Calculated properties

Task: estimate the G0W0@ωB97X-D3(BJ)//ωB97X-D3(BJ) result for gaseous GaCl2(OSiMe3) (name: dichloro(trimethylsiloxo)gallium) (remark: not checked against measurements).
Answer: BE of occupied level 14 (levels counted from the highest, degeneracies grouped) 23.1 eV, BE of occupied level 15 (levels counted from the highest, degeneracies grouped) 24.9 eV, BE of occupied level 16 (levels counted from the highest, degeneracies grouped) 25.4 eV, BE of occupied level 17 (levels counted from the highest, degeneracies grouped) 27.3 eV, BE of occupied level 18 (levels counted from the highest, degeneracies grouped) 27.9 eV and BE of occupied level 19 (levels counted from the highest, degeneracies grouped) 28.0 eV

Q: What does PBEsol + Landauer transport give for Ni at the Σ3 (111)[1-10] symmetric tilt grain boundary (coherent twin) in fcc Rh (substituting for Rh, 5.33 solute atoms per nm²) (remark: the same calculation in r2SCAN missed its lab check on pure metals' clean boundaries; what a magnetic solute adds depends strongly on the functional; the functionals differ on the solute's moment; may not be converged; its magnetic state is unsure)?
A: The spin-up areal resistance is 0.374 fΩ m² and the spin-down resistance-area product is 0.374 fΩ m².

Q: What does RPBE give for a single H adatom on W(211) (remark: not checked against measurements)?
A: The adsorption energy referenced to the isolated gas-phase atom (negative if bound) is -3.205 eV.

Q: What does RPBE give for Ni solute at the Σ13 (31$\bar{4}$0)/[0001] symmetrical tilt grain boundary of hcp Ru (one solute atom per 0.83 nm²) (remark: only its sign in r2SCAN was checked against measurements; the host has moments that may be an artifact)?
A: The change in ideal work of separation per segregant atom, Rice-Wang thermodynamic model, segregant remaining at its as-fractured site (negative if embrittling) is -0.14 eV.

Task: estimate the HSE06 on r2SCAN geometries result for an O atom (bonded to 2 In and 1 Ga at 1.86 to 2.20 Å) in non-crystalline In-Ga oxide of metal composition In:Ga = 3:1 (defect-free, quenched sample 7) (remark: such values missed their lab check; a learned potential made the glass).
Answer: C_Q(¹⁷O) 5.71 MHz

Q: What does DD-PBE0 on HSE06 geometries give for Ti-site Tc in tetragonal strontium titanate (charge +1, spin 1, about C1 symmetry, nucleus: Tc with 6 O at 1.89 to 2.01 Å, part of the defect and with the most spin) (remark: not checked against measurements; some of the distortion may be the host's own)?
A: The e²qQ/h of ⁹⁹Tc is 23.3 MHz.

Task: estimate the r2SCAN+rVV10 result for Li and Nb co-doped wurtzite GaN (4.17% and 4.17% of cation sites, respectively) (stress-free, one quasi-random Ga44Li2Nb2N48 cell, uniform polarization reversal through the layered hexagonal structure).
Answer: transition-state volume per cation 22.34 Å³, ratio of lattice constants c/a at the transition state 1.421 and calculated bandgap energy (at the transition state) 1.8 eV

Q: What does HSE06 ΔSCF on r2SCAN+rVV10 geometries give for a C atom (bonded to H and C, and to Al of the surface) of intact adsorbed C2H2 on clean α-Al$_{2}$O$_{3}$(0001) surface (coverage 0.73 per nm²) (remark: not checked against measurements)?
A: The C 1s XPS chemical shift vs. C bonded to both H and C in the free C$_{2}$H$_{2}$ molecule is -3.40 eV.

Q: What does ωB97M-V/SMD//B3LYP-D4 give for the H$_{3}$PO$_{4}$-assisted aqueous hydrolysis of the Si-O bond in SiF$_{2}$-O of the strained-SiO$_{2}$ ring model SiF$_{2}$O(SiH$_{2}$O) (3 further explicit waters, etchant at 1 mol/L, associative path) (remark: this method missed its lab check; rough, as its top isn't a saddle)?
A: The gas-phase electronic component of the free-energy barrier at 25 °C is -73.9 kJ/mol, the continuum solvation component of the Gibbs free energy barrier at 25 °C is 48.5 kJ/mol, the zero-point correction to the Gibbs free energy barrier at 25 °C is 4.8 kJ/mol, the thermal contribution to the activation enthalpy (excluding zero-point energy) at 25 °C is 3.0 kJ/mol and the −TΔS contribution to ΔG‡ at 25 °C is 47.4 kJ/mol.

Task: estimate the rev-vdW-DF2 result for the reaction Ru(acac)3(g) + Al(CH3)3(g) → RuAl(s) + Hacac(g) + 2 CH3CCC(CH3)O(g) + 3/2 HCHO(g) + 3/2 CH4(g) + 1/2 H2O(g) (Hacac: acetylacetone (enol), acac: acetylacetonate) (remark: this method missed its lab check, putting depositions too far uphill).
Answer: reaction energy (electronic) 3.40 eV, thermodynamic driving force as ΔG of reaction at 200 °C, each gas at 1 bar -0.41 eV, thermodynamic driving force as ΔG of reaction at 300 °C, each gas at 1 bar -1.14 eV and thermodynamic driving force as ΔG of reaction at 400 °C, each gas at 1 bar -1.86 eV

Q: What does r2SCAN+rVV10 give for fluorinated anatase TiO2(001), with 4.7 terminal F per nm², after replacing 4.7 O per nm² by 2 F each (1.28 nm² cell) (remark: a rebuilt layer, which a real surface needn't reach)?
A: The number of broken back bonds per cell is 1.

Q: What does PBEsol on HSE06 geometries give for the La–La complex ($\mathrm{La_{Hf}}$–$\mathrm{La_{Hf}}$) in hafnon (hafnium silicate) (charge -1, spin 1/2, about C2h symmetry, nucleus: Si with 4 O at 1.60 to 1.61 Å, 1.61 Å from the atom with the most spin, mean of 2 alike) (remark: the isotropic part lacks core polarization)?
A: The ²⁹Si Fermi contact term is 10.0 MHz and the A$_{dip}$(²⁹Si) (A∥ = A$_{iso}$ + 2A_dip) is -0.36 MHz.